DFT results

| Compound | Space group | Case | Theory | Shortest distance between the two Al atoms [Å] |
|---|---|---|---|---|
| Nb7AlB6 | P-1 | close pair | r²SCAN | 2.298 |
| Zr2AlFe7Au2 | P2_1 | dopant pair: middle | r²SCAN | 4.278 |
| Nb9AlB17 | C2/m | dopants on nearby sites | r²SCAN | 2.185 |
| AlCo7Si8 | P1 | dopants on nearby sites | r²SCAN | 2.817 |